Simulation summary

SevenNet-l3i5+D3(BJ) (machine-learned potential) run on CuAlTiSe4 (space group I-4) finished: Voigt–Reuss–Hill shear modulus = 16.37 GPa, polycrystalline Young's modulus (Hill) = 43.68 GPa, C11 = 53.93 GPa, C12 = 33.65 GPa, C13 = 39.98 GPa, C33 = 64.51 GPa
HSE06 run on CrTl (space group Fd-3m) finished: formation energy per atom = 0.27 eV per atom
HSE06 run on rhombohedral CdHg3BeTe5 (space group R3m, No. 160) (remark: doubtful: it includes the strain energy of another functional's geometry) finished: formation energy per atom = -0.32 eV per atom
HSE06 run on monoclinic Sr5N2SeS (space group Cm, No. 8) finished: volume = 25.9 Å³ per atom
r2SCAN+D3(BJ) run on rhombohedral Lu2S3 (lutetium sesquisulfide) (space group R-3m, No. 166), +2% biaxial strain in the (0001) plane finished: volume = 25.8 Å³ per atom
LDA run on V5W3 (space group P4/mmm) finished: electronic DOS in a window of about ±0.2 eV centered on the Fermi energy = 1.120 states/eV per atom
r²SCAN run on CoNiCu (space group P3m1) finished: electronic DOS in a window of about ±0.2 eV centered on the Fermi energy = 0.928 states/eV per atom, mean carrier speed at the Fermi energy = 3.430 10⁵ m/s, spin polarisation of the electronic states near the Fermi level = -69.58 %, max. atomic spin moment m_s = 1.892 μ_B
PET-OMat-S (machine-learned potential) run on tetragonal LaPdGeN (space group P4/nmm, No. 129) finished: bulk modulus K = 117 GPa
PET-MAD-S 1.6 (machine-learned potential) run on RhAl2Cu2 (space group P4/m), -0.5% biaxial strain in the (001) plane (remark: doubtful: it relaxed to a cell whose proportions differ from the given one's by over 8%) finished: strain energy per atom = 0.225 meV per atom, average of the two in-plane principal stresses (tension taken as positive) = -0.546 GPa
r²SCAN run on orthorhombic Bi2TeO6 (space group Cmce, No. 64), at 6 GPa finished: reciprocal of the direction-averaged inverse hole effective mass = 3.229 mₑ, 50th-percentile optical transition energy = 7.621 eV
rev-vdW-DF2 run on Ca2Al2S2Se3 (space group P-3m1) finished: average electron effective mass = 0.21 mₑ
LDA run on orthorhombic Au2SiSe3 (space group Cmc21, No. 36) (remark: doubtful: it relaxed to a cell whose proportions differ from the given one's by over 8%) finished: volume = 23.3 Å³ per atom
PET-MAD-S 1.6 (machine-learned potential) run on rhombohedral Y4CuAg2In (space group R-3m, No. 166) (remark: without LO-TO splitting) finished: highest Γ-point phonon frequency = 156 cm^-1
HSE06 run on monoclinic CmS2 (space group P21/m, No. 11), +1.6% uniaxial strain along [001] finished: net spin moment = 0.00 μB/atom
rVV10 run on hexagonal AlSe (aluminium monoselenide) (space group P63mc, No. 186), on the lattice of GaSe finished: bulk modulus K = 34 GPa
MS1 run on monoclinic Ni5S5O3 (space group Cm, No. 8) (remark: doubtful: it includes the strain energy of another functional's geometry) finished: formation energy per atom = -0.40 eV per atom
r²SCAN run on trigonal ordered Si0.5Ge0.5 (space group P-3m1, No. 164) finished: calculated band-gap energy = 0.68 eV; vs experiment: Si0.5Ge0.5 (alloy, amorphous): optical gap = 1.43 eV (film, hydrogenated a-Si,Ge:H, about 50 at.% Ge, magnetron sputtered, Tauc plot)
TASK run on wurtzite ZnTe (space group P63mc), -0.8% biaxial strain in the (10-10) plane finished: reciprocal of the direction-averaged inverse hole effective mass = 0.373 mₑ; vs experiment: unstrained ZnTe (zinc blende, F-43m): hole mass = 0.6 m_e (single value)
PBEsol run on rhombohedral HgPb2Sn2Te5 (space group R3m, No. 160) finished: volume = 31.1 Å³ per atom
MACE-MPA-0 (machine-learned potential) run on BaLi4Sb2 (space group R-3m) finished: formation energy per atom = -0.77 eV per atom
rSCAN run on trigonal RuAl3Co2 (space group P3m1, No. 156) finished: net spin moment = 0.45 μB/atom
PBEsol run on cubic Cs4MoS4 (space group P-43m, No. 215) finished: formation energy per atom = -0.90 eV per atom
PBEsol run on orthorhombic SmYCo (space group Immm, No. 71) (remark: doubtful) finished: volume = 24.4 Å³ per atom
SevenNet-0 (machine-learned potential) run on Ag2HgSnTe4 (space group Fmm2) finished: volume = 35.1 Å³ per atom
PBEsol run on triclinic ordered Cd0.8Mg0.2Se0.1S0.1Te0.8 (space group P1, No. 1), at 1.5 GPa finished: calculated band-gap energy = 0.91 eV
PET-OMat-S (machine-learned potential) run on CsSrH3 (space group Pm-3m), +2% uniaxial strain along [001], other dimensions held finished: strain energy per atom = 1.215 meV per atom, uniaxial tensile stress (negative in compression) = 0.806 GPa
PET-OMat-S (machine-learned potential) run on tetragonal Rh5MgAl4 (space group P4/mmm, No. 123) finished: volume = 13.8 Å³ per atom
LDA run on monoclinic IrTeBr (space group C2/m, No. 12) finished: reciprocal of the direction-averaged inverse hole effective mass = 0.827 mₑ
SCAN+rVV10 run on rhombohedral Fe3Ni2 (space group R-3m, No. 166) finished: electronic DOS in a window of about ±0.2 eV centered on the Fermi energy = 0.884 states/eV per atom, spin polarisation of the electronic states near the Fermi level = -68.87 %, max. atomic spin moment m_s = 2.836 μ_B; vs experiment: Fe0.6Ni0.4 (alloy, Fm-3m): ordered moment = 2.44 μB (polycrystal, for Fe, 298 K, disordered, neutron scattering)
HSE06+BSE run on SrHOF (space group P63mc) finished: binding energy E_b of the lowest-energy direct exciton = 1.215 eV, excitation energy of the lowest-lying bright excitonic state = 5.390 eV, refractive index n at 589 nm with electron-hole interaction = 1.655
HSE06+SOC run on tetragonal KNaMnH6 (space group I-4m2, No. 119) finished: max. atomic spin moment m_s = 3.236 μ_B, maximum on-site orbital magnetic moment (absolute value) = 0.004 μ_B
r2SCAN-L run on monoclinic HfZrTiNi4As3P (space group Pm, No. 6) (remark: doubtful: the average over energy may be far from the value at the Fermi level itself, and can even change the other way) finished: electronic DOS in a window of about ±0.4 eV centered on the Fermi energy = 0.402 states/eV per atom